According to r²SCAN, a (001)-oriented U2O2Te surface (space group I4/mmm, No. 139) (outermost layer a half layer of Te, subsurface U) has an isotropic part of the surface stress tensor (positive for tension) of 0.4 N/m.